| crystal | space group | theory | result |
|---|---|---|---|
| La2CuN | Cmcm | r²SCAN | N 2p orbital occupancy per atom 3.9; centroid of the occupied N 2p PDOS (EF = 0) -2.97 eV |
| Ca2LaSbO6 | Pc | r²SCAN | Sb 5p orbital occupancy per atom 1.0; occupied Sb 5p band center relative to the valence band maximum -3.84 eV; O 2p orbital occupancy per atom 5.1; occupied O 2p band center relative to the valence band maximum -1.55 eV |
| BaAuSi | P-6m2 | r²SCAN | Ba 5p orbital occupancy per atom 6.0; centroid of the occupied Ba 5p PDOS (EF = 0) -13.41 eV; Au 5d orbital occupancy per atom 9.6; centroid of the occupied Au 5d PDOS (EF = 0) -4.85 eV; Si 3p orbital occupancy per atom 3.6; centroid of the occupied Si 3p PDOS (EF = 0) -2.00 eV |
| KUH2Br8 | P-1 | r2SCAN+rVV10 | K 3p orbital occupancy per atom 6.0; occupied K 3p band center relative to the valence band maximum -12.41 eV; U 6d orbital occupancy per atom 2.5; U 5f orbital occupancy per atom 2.8; occupied U 5f band center relative to the valence band maximum -0.86 eV; H 1s orbital occupancy per atom 0.5 |
| Mg2HfTaN4 | P2/m | r²SCAN | Hf 5d orbital occupancy per atom 2.2; centroid of the occupied Hf 5d PDOS (EF = 0) -5.40 eV; Ta 5d orbital occupancy per atom 2.9; centroid of the occupied Ta 5d PDOS (EF = 0) -5.18 eV; N 2p orbital occupancy per atom 4.5; centroid of the occupied N 2p PDOS (EF = 0) -4.91 eV |
| Ba8InAl2 | Immm | r²SCAN | Al 3p orbital occupancy per atom 3.5; centroid of the occupied Al 3p PDOS (EF = 0) -0.77 eV |
| V4C | I41/amd | r²SCAN | V 3d orbital occupancy per atom 3.9; centroid of the occupied V 3d PDOS (EF = 0) -1.85 eV; C 2p orbital occupancy per atom 3.4; centroid of the occupied C 2p PDOS (EF = 0) -4.51 eV |
| Ca3NiSi2 | Pnma | r²SCAN | Ni 3d orbital occupancy per atom 9.0; centroid of the occupied Ni 3d PDOS (EF = 0) -1.97 eV; Si 3p orbital occupancy per atom 3.9; centroid of the occupied Si 3p PDOS (EF = 0) -1.88 eV |
| TbCuAs2 | P4/nmm | r²SCAN | Tb 5d orbital occupancy per atom 2.2; Cu 3d orbital occupancy per atom 9.7; centroid of the occupied Cu 3d PDOS (EF = 0) -3.03 eV; As 4s orbital occupancy per atom 1.6; centroid of the occupied As 4s PDOS (EF = 0) -11.08 eV; As 4p orbital occupancy per atom 3.7 |
| La5Sn3I | P6_3/mcm | r²SCAN | La 5d orbital occupancy per atom 2.1; centroid of the occupied La 5d PDOS (EF = 0) -1.79 eV; La 4f orbital occupancy per atom 0.1; centroid of the occupied La 4f PDOS (EF = 0) -1.23 eV; Sn 5s orbital occupancy per atom 1.4; centroid of the occupied Sn 5s PDOS (EF = 0) -6.83 eV |
| Mo3Cr3Ge2 | Pmm2 | r²SCAN | Ge 4p orbital occupancy per atom 3.0; centroid of the occupied Ge 4p PDOS (EF = 0) -4.29 eV |
| Ba2Au3ZnSn4 | P-4m2 | r²SCAN | Sn 5s orbital occupancy per atom 1.7; centroid of the occupied Sn 5s PDOS (EF = 0) -7.26 eV; Sn 5p orbital occupancy per atom 3.3; centroid of the occupied Sn 5p PDOS (EF = 0) -2.72 eV |